Computed values

ωB97M-V/SMD//B3LYP-D4 with no outer waters run on [In(NH2OH)3(H2O)3]³⁺ in aqueous solution, octahedral, singlet, ligand bound by 3 O on N, protonated at amine N ×3; ligand, in any protonation state: hydroxylamine finished: lowest Wiberg bond order from In to the ligand's O on N = 0.40, highest Wiberg bond order from In to the ligand's O on N = 0.41, smallest Wiberg bond order among the In–OH2 bonds = 0.30, greatest In–Ow Wiberg index among the water ligands = 0.31
optB88-vdW//rev-vdW-DF2 run on bond scission in cyclo[CH(SiI3)CHCHCHCH]* giving (Cp)* and SiI3* on the Si-terminated (210) facet of TiSi (cell edges b < c < a) (remark: not checked against measurements; an adsorbate has partly split) finished: reaction energy for separately adsorbed reactants and products = -1.32 eV
r2SCAN run on a-InGaZnO4 (low density, 5.53 g/cc), O atom (bonded to 1 In, 2 Ga and 1 Zn; 3.96 Å from the defect) at interstitial H (charge -1; as a hydroxyl; nearest metals Ga at 2.4 Å, Zn at 2.5 Å, Zn at 2.5 Å, Zn at 2.9 Å and Ga at 3.1 Å) (remark: not checked against measurements; a learned potential made the glass; it may ionize in a larger cell; metals trap two of the electrons, and in HSE06 such forms are almost never as stable as charge +1; includes a lasting rearrangement of the glass; without the cell's charged background, about 0.2 eV higher per unit of positive charge; with the core hole its sign may differ) finished: O 1s binding energy shift without final-state effects, relative to the O average in the defect-free film = -0.22 eV, O 1s binding energy shift in the initial-state approximation, relative to the same atom without the defect = -0.39 eV
HSE06 (relaxed in HSE06) run on fluorine substituting for oxygen in amorphous indium zinc oxide with In:Zn = 1:2, at an O site with original Zn–O bond lengths of 1.86, 1.90 and 1.90 Å (remark: a learned potential made the glass; not checked against measurements; one site in one model) finished: reaction energy for filling the oxygen vacancy with ½F2 (charge state 0 → +1, Fermi level at the CBM, negative if favorable) = -4.16 eV, reaction energy for filling the oxygen vacancy with ½F2 (charge state +2 → +1, Fermi level at the CBM, negative if favorable) = -4.61 eV
r2SCAN run on 4H-SiC in P63mc, Si on C's site next to interstitial H, 4H polytype, charge +1, Cs symmetry, local vibrational mode: the highest of 3, mainly a stretch of Si-H finished: harmonic frequency = 2184 cm-1, harmonic frequency with the defect's H replaced by D = 1572 cm-1, harmonic wavenumber for ²⁸Si → ³⁰Si substitution at a site 1.48 Å from the H atom of the defect = 2182 cm-1
r²SCAN ΔSCF on r²SCAN+rVV10 geometries run on clean (-111) face of ZrO2 in the monoclinic phase, O atom (in CHO2; bonded to C, and to Zr of the surface; one of 2 alike) of reacted HCOOH (split into CHO2 (on Zr) and H (on O)), surface coverage 0.75 nm⁻² (remark: its lab check passed, but had no case like this; other products may be lower) finished: O 1s BE (vs. E_vac of the adsorbate-free surface, one-point calibration to experiment) = 537.44 eV, O 1s relative binding energy (substrate line set to zero) = 2.29 eV, O 1s BE shift from the substrate line (initial-state part only) = 0.98 eV, screening component of the substrate-referenced oxygen 1s binding-energy shift = 1.31 eV
scalar-relativistic ωB97M-V run on single gas-phase pair of neutral As and Te atoms, lowest electronic state found, relative to the separated-atom limit (remark: not checked against measurements; the basis may hold a barely bound electron too tightly) finished: potential energy of interaction with the atoms 0.4 Å apart = 4877.1 eV
HSE06-D3//r²SCAN+rVV10 run on BCl3/rutile SnO2(110), hydroxylated (terminal OH: 4.7 nm⁻², bridging OH: 4.7 nm⁻²), molecular adsorbate, areal density 0.78 nm⁻² (remark: not checked against measurements; depends on the slab's thickness) finished: energy of adsorption, negative when adsorption is favorable = -1.45 eV
r²SCAN+rVV10 run on rutile TiO2 with 1 Ti replaced by Te in a supercell of 8 formula units, stress-free, space group Cm, the ideal rutile cell's axes a ≤ b (remark: not checked against measurements) finished: lattice parameter a = 4.637 Å, b lattice parameter = 4.637 Å, c = 3.008 Å, formula unit volume Vfu = 32.33 Å³, maximum absolute deviation of the lattice angles α, β, γ from 90° = 0.7 °
transition-state theory on rev-vdW-DF2//r²SCAN+rVV10 run on Nb(110) with 7.3 F per nm² on its terrace, etch step *NbO + *F → NbOF(g) (the Nb is an adatom, and takes F from the terrace), 1.23 nm² cell (remark: not checked against measurements; its electronic state is in doubt; the products lie above the transition state) finished: log10[k(25 °C)/s⁻¹] for crossing the barrier = 7.4, log10[k(250 °C)/s⁻¹] for crossing the barrier = 9.8, log10[k(600 °C)/s⁻¹] for crossing the barrier = 11.2
transition-state theory on r²SCAN+rVV10 run on bare Ru(0001), reaction Hf(NEtMe)4 → C12H31HfN4* + H* (by C-H scission; Hf(NEtMe)4 = tetrakis(ethylmethylamido)hafnium), 1.01 nm² cell, gas at 10 Pa (remark: this method missed its lab check on sticking probabilities; crowded by its periodic images) finished: log10 of the net rate per site in s⁻¹ at 150 °C, for this reaction in the absence of competing ones = 4.1, log10 of the net rate per site in s⁻¹ at 250 °C, for this reaction in the absence of competing ones = 4.1, log10 of the net rate per site in s⁻¹ at 350 °C, for this reaction in the absence of competing ones = 4.0, log10 of the net rate per site in s⁻¹ at 450 °C, for this reaction in the absence of competing ones = 4.0
ωB97M-V//ωB97X-D3(BJ) run on gas-phase dissociative ionization e⁻ + GeHMeCl → GeMeCl + H⁺ + 2 e⁻ (remark: not checked against measurements) finished: minimum energy thermochemically required for the reaction at 0 K = 15.23 eV
HSE06 ΔSCF on r²SCAN+rVV10 geometries run on Si(110) surface with each outermost Si atom capped by one H atom, Mo atom (in Cl2HMoO2; bonded to 2 O, H and 2 Cl) of reacted MoO2Cl2 (turned into Cl2HMoO2 (with H from the slab, on Si)), surface coverage 0.80 nm⁻² (remark: its lab check passed, but had no case like this; its calibration, in a metal, may not carry over; other products may be lower; less sure, as electrons probably drifted into a level that the hole pulls down; less sure for a transition metal in a compound) finished: Mo 3d5/2 BE (vs. E_vac of the adsorbate-free surface, one-point calibration to experiment) = 236.34 eV
r²SCAN on HSE06 geometries run on gallium nitride, F_i center, charge 0, spin 1/2, about Cs symmetry, nucleus: N with 3 Ga at 1.88 to 1.95 Å and 1 F at 2.14 Å, with the most spin (remark: this charge is never the stable one) finished: e²Qq/h (¹⁴N) = 3.79 MHz, Voronoi atomic spin population ρ = 0.784 electrons
r²SCAN-D4//PBE0-D3(BJ) run on gas-phase reaction TiCl3Br → TiCl3 + Br finished: BDE_298 = 338.8 kJ/mol
r2SCAN run on O-site vacancy in amorphous quaternary In–Ga–Zn–O, In:Ga:Zn = 4:1:1, site-averaged (remark: a learned potential made the glass; probably too shallow; leaves out levels buried in the valence band, so may be too shallow; some of its traps are shallow in r2SCAN, and may ionise in a larger cell) finished: occupied Kohn–Sham defect level relative to the CBM, q = 0 = -0.48 eV
r²SCAN+rVV10 run on amorphous Si2N2O, reaction Si-N + H2 → Si-H + H-N of one molecule with one Si-N bond, at one 1.73 Å bond picked as typical, with the attacked Si bonded to 1 O and 3 N, and the leaving N to 3 Si at angles of 86° and 119° to the bond, at the transition state (remark: a learned potential made the glass; other bonds change too; the highest of 3 saddles; the attacked bond doesn't fully break) finished: leaving-group distance d(Si–N_lg) at the attacked Si = 1.88 Å, Si–H distance (attacked atom to the molecule's attacking atom) = 2.25 Å, d(H_attacking–H_transferred) = 1.82 Å, d(N_leaving–H_transferred) = 1.03 Å
r2SCAN run on Al_Si substitutional defect at the (114) symmetric [1-10]-tilt grain boundary in C11b WSi2, substituted for Si where the boundary is most open, one solute atom per 0.82 nm² of grain boundary (remark: not checked against measurements) finished: segregation energy from substitutional solution in the WSi2 bulk (negative when the solute is bound) = 0.13 eV
ωB97M-V/SMD//B3LYP-D4 run on Si–N bond-breaking reaction between H2F3⁻ and a cluster mimicking silicon nitride (Si(NH2)3-NHSiH3) under aqueous conditions, with 3 extra explicit water molecules and 1 M etchant, via an associative route (remark: this method missed its lab check) finished: Gibbs free energy change from the separated reactants to the product complex at 25 °C = -74.4 kJ/mol
PBEsol run on polar orthorhombic (Pca21) HfO2 with Mg on 3.12% of the cation sites and compensating vacancies on 1.56% of the O sites, clamped to the polar phase's (001) plane at 0% biaxial strain, in its own lowest orientation, one quasi-random Hf31MgO63 cell (remark: not checked against measurements) finished: total energy relative to the ferroelectric orthorhombic (Pca2_1) film = 0.0 meV per formula unit
transition-state theory on rev-vdW-DF2//r²SCAN+rVV10 run on amorphous SiO2 with 4.1 OH per nm², reaction O-H* + HfCp(NMe2)3 → O-Hf(C5H5)(NMe2)2* + HNMe2 (HfCp(NMe2)3 = (cyclopentadienyl)tris(dimethylamido)hafnium) at a full inhibitor layer of 1,3-dimethylimidazol-2-ylidene (bound by IMe + H* → C5H9N2*; 0.7 per nm²), 1.45 nm² cell, gas at 10 Pa (remark: not checked against measurements; an unconfirmed saddle; one patch of a glass that a learned potential made; the slab has a lower form; with estimated vibrations) finished: log10 of the reverse rate constant in s⁻¹ at 250 °C = 6.4, log10 of the reactive uptake coefficient at 250 °C = 0.0
HSE06 on r²SCAN geometries run on non-crystalline In–Ga–Zn oxide with [In]:[Ga]:[Zn] = 4:2:3, In atom (bonded to 6 O; 3.79 Å from the defect) at an O vacancy holding one H (charge -1; as H on metal; the missing O was bonded to 1 In, 1 Ga and 1 Zn; nearest metals Ga at 1.4 Å, In at 1.8 Å, Zn at 2.2 Å, In at 3.2 Å and Zn at 3.3 Å) (remark: such values missed their lab check, which had only other elements; a learned potential made the glass; it may ionize in a larger cell; metals trap two of the electrons, and in HSE06 such forms are almost never as stable as charge +1) finished: ¹¹⁵In NQCC (C_Q) = 244 MHz
PBEsol on r²SCAN+rVV10 geometries run on a (110) superlattice of rock-salt MgO and BeO, 3 and 1 cation planes in turn, stress-free, space group Pm, pseudocubic axes a ≤ b (remark: not checked against measurements) finished: avg. Mg Born effective charge (BEC, aa component) = 1.97 e, mean magnesium dynamical effective charge along the b axis = 1.97 e, mean Mg Born charge Z* parallel to the c axis = 2.00 e, avg. Be Born effective charge (BEC, aa component) = 1.84 e, mean beryllium dynamical effective charge along the b axis = 1.84 e, mean Be Born charge Z* parallel to the c axis = 1.70 e
harmonic transition-state theory on optB88-vdW//rev-vdW-DF2 run on the reaction CHNH2* → NH2* + CH* on Si/Ti-terminated C54-TiSi2(131) (axes a < b < c) (remark: the same calculation in rev-vdW-DF2 missed its lab check on barriers) finished: log10 k_fwd (s⁻¹) at 200 °C = 6.5, log10 k_fwd (s⁻¹) at 300 °C = 7.7, log10 k_fwd (s⁻¹) at 400 °C = 8.6, 300 °C reverse rate constant per site at unit coverages, log10(k/s⁻¹) = 0.2